{"compound": "RuAl(110)-supported Co_5 cluster (bare support)", "system": "not reacted with the substrate", "method": "r²SCAN+rVV10", "remark": "this method missed its lab check; the program warned about an electronic state; the slab's magnetism may be an artefact", "E(heaped or upright) − E(flat-lying) [eV]": 1.03}
{"compound": "monoclinic ZrO₂", "space_group": "P2₁/c", "system": "substitutional Rh impurity at the Zr site (RhZr), charge +1, spin 1, about C1 symmetry, nucleus: O with 1 Rh at 2.08 Å and 3 Zr at 2.18 to 2.32 Å, 2.08 Å from the atom with the most spin", "method": "r²SCAN on HSE06 geometries", "¹⁷O quadrupolar coupling constant C_Q [MHz]": -4.33, "N↑ − N↓ in the atom's Voronoi cell [electrons]": 0.019}